DFT results

When PbTe (Fm-3m) is measured, the band gap is 0.29 eV (NaCl type, at L).
Task: estimate the GW (G0W0 from LDA) result for rock-salt PbTe (Fm-3m, No. 225).
Answer: calculated band-gap energy 1.06 eV

Task: estimate the DFT-r2SCAN result for SiC (P6_3/mmc, No. 194).
Answer: density of states within about 0.2 eV of the Fermi energy 0.074 states/eV per atom

Q: What does PET-OMAD-S (machine-learned potential) give for In5ScN6 (Cm)?
A: The cell volume per atom is 15.3 Å³/atom.

Q: What does GFN1-xTB (tight binding) give for SnSi4 (R3m, No. 160) (+1.5% isotropic strain within the (0001) plane)?
A: The energy difference ΔE with respect to the unstrained lattice is 4.769 meV per atom and the average of the two in-plane principal stresses (tension taken as positive) is 2.088 GPa.

Task: estimate the DFT-PBEsol result for ZnMg3S3Se (Pm, No. 6).
Answer: cell volume per atom 22.5 Å³/atom

Q: What does optB86b-vdW give for Ca2ZrTiO6 (I4/m) (remark: doubtful)?
A: The electron effective mass m* is 0.97 m₀.

Q: What does DFT-PBE give for MoMnZnAl9 (P-6m2)?
A: The net magnetization is 0.11 μB per atom.

Task: estimate the revPBE+D3(BJ) result for Sb4S3Te3 (Immm, No. 71) (remark: doubtful: it includes the strain energy of another functional's geometry).
Answer: formation energy from the elements -0.02 eV/atom

Q: What does DFT-PBEsol give for GaIn6P5As2 (I4mm, No. 107) (+0.8% isotropic strain within the (001) plane) (remark: doubtful: the average over energy may be far from the value at the Fermi level itself, and can even change the other way)?
A: The density of states within about 0.4 eV of the Fermi energy is 0.456 states/eV per atom.

Q: What does r2SCAN+rVV10 give for Ge2BiGaTe5 (R3m, No. 160) (using the Ge2BiSbTe5 cell parameters)?
A: The density of states within about 0.2 eV of the Fermi energy is 0.287 states/eV per atom.

Q: What does DFT-r2SCAN give for Hf3ZrN4 (Cmmm) (+1.5% uniaxial strain along [001])?
A: The density of states within about 0.2 eV of the Fermi energy is 0.310 states/eV per atom.

Q: What does LDA (VWN) give for WSeTe (P-6m2, No. 187) (-0.5% isotropic strain within the (0001) plane)?
A: The calculated minimum direct energy gap is 0.712 eV.

Q: What does DFT-PBEsol give for TiNi2Cu (Fm-3m) (on the lattice of TiNi2Au)?
A: The net magnetization is 0.00 μB per atom.

Task: estimate the SevenNet-0 (machine-learned potential) result for Cd7HgS8 (Cm).
Answer: cell volume per atom 26.4 Å³/atom

Q: What does GFN1-xTB (tight binding) give for In2PAs (R3m, No. 160) (+2.4% isotropic strain within the (0001) plane)?
A: The energy difference ΔE with respect to the unstrained lattice is 9.507 meV per atom and the average of the two in-plane principal stresses (tension taken as positive) is 2.302 GPa.

Task: estimate the DFT-PBE result for Hf2YCsO6 (P4/mmm, No. 123).
Answer: electron effective mass m* 0.52 m₀